DFT results

* Rb2NaGaI4 [P2/m, monoclinic], at 1 GPa: r2SCAN meta-GGA a 8.320 Å, lattice parameter b 4.778 Å, c-axis length 8.476 Å, volumetric mass density 4.017 g/cm^3, average distance from each atom to its closest neighbor 3.333 Å, minimum first-shell coordination distance d_min of I 3.243 Å
* CuGaI4 [I-4, tetragonal]: CHGNet 0.3.0+D3(BJ) (machine-learned potential) (remark: doubtful: it relaxed to a cell whose proportions differ from the given one's by over 8%) lowest optical-branch frequency at the BZ center (negative for an imaginary mode) 28.10 cm^-1
* Zr2CS MAX phase [P63/mmc], +3% biaxial strain in the (10-10) plane: HSE03 average DOS within approximately ±0.2 eV of the Fermi level 0.199 states/eV per atom
* Pb2SnSe2Te [P-3m1], +1.5% biaxial strain in the (10-10) plane: r2SCAN meta-GGA mean atomic volume 30.9 Å³ per atom